Within collision-limit rate theory on PBE0-D3(BJ)//ωB97X-D3(BJ), the exchange reaction ZrH3Cl(g) + SiH4(g) → ZrH4(g) + SiH3Cl(g) (remark: not checked against measurements; no saddle was found, and the real rate may be far lower) is found to have a common logarithm of an upper bound on the second-order rate coefficient in cm³ molecule⁻¹ s⁻¹ at 100 °C in the infinite-pressure limit of -28.9, a common logarithm of an upper bound on the second-order rate coefficient in cm³ molecule⁻¹ s⁻¹ at 200 °C in the infinite-pressure limit of -24.7, a common logarithm of an upper bound on the second-order rate coefficient in cm³ molecule⁻¹ s⁻¹ at 300 °C in the infinite-pressure limit of -22.0 and a common logarithm of an upper bound on the second-order rate coefficient in cm³ molecule⁻¹ s⁻¹ at 400 °C in the infinite-pressure limit of -20.1.
the exchange reaction TiHF3(g) + AlH3(g) → TiH2F2(g) + AlH2F(g) was studied in collision-limit rate theory on PW6B95-D3(BJ)//ωB97X-D3(BJ) (remark: not checked against measurements; no saddle was found, and the real rate may be far lower; one step's saddle wasn't found in DFT), where its common logarithm of an upper bound on the second-order rate coefficient in cm³ molecule⁻¹ s⁻¹ at 100 °C in the infinite-pressure limit equals -12.6, its common logarithm of an upper bound on the second-order rate coefficient in cm³ molecule⁻¹ s⁻¹ at 200 °C in the infinite-pressure limit equals -11.7, its common logarithm of an upper bound on the second-order rate coefficient in cm³ molecule⁻¹ s⁻¹ at 300 °C in the infinite-pressure limit equals -11.1 and its common logarithm of an upper bound on the second-order rate coefficient in cm³ molecule⁻¹ s⁻¹ at 400 °C in the infinite-pressure limit equals -10.6.
Within collision-limit rate theory on PBE0-D3(BJ)//ωB97X-D3(BJ), the gas-phase formation of Rh(OH)2Cl and HCl from Rh(OH)Cl2 and H2O by protonolysis (remark: the same calculation in ωB97M-V missed its lab check on rates; no saddle was found, and the real rate may be far lower; a ground state's spin is unsure) is found to have a common logarithm of an upper bound on the second-order rate coefficient in cm³ molecule⁻¹ s⁻¹ at 100 °C in the infinite-pressure limit of -16.6, a common logarithm of an upper bound on the second-order rate coefficient in cm³ molecule⁻¹ s⁻¹ at 200 °C in the infinite-pressure limit of -15.2, a common logarithm of an upper bound on the second-order rate coefficient in cm³ molecule⁻¹ s⁻¹ at 300 °C in the infinite-pressure limit of -14.2 and a common logarithm of an upper bound on the second-order rate coefficient in cm³ molecule⁻¹ s⁻¹ at 400 °C in the infinite-pressure limit of -13.5.
Within collision-limit rate theory on r²SCAN-D4//ωB97X-D3(BJ), the exchange reaction TaHBr4(g) + BH3(g) → TaH2Br3(g) + BH2Br(g) (remark: not checked against measurements; no saddle was found, and the real rate may be far lower) is found to have a common logarithm of an upper bound on the second-order rate coefficient in cm³ molecule⁻¹ s⁻¹ at 100 °C in the infinite-pressure limit of -16.0, a common logarithm of an upper bound on the second-order rate coefficient in cm³ molecule⁻¹ s⁻¹ at 200 °C in the infinite-pressure limit of -14.3, a common logarithm of an upper bound on the second-order rate coefficient in cm³ molecule⁻¹ s⁻¹ at 300 °C in the infinite-pressure limit of -13.2 and a common logarithm of an upper bound on the second-order rate coefficient in cm³ molecule⁻¹ s⁻¹ at 400 °C in the infinite-pressure limit of -12.5.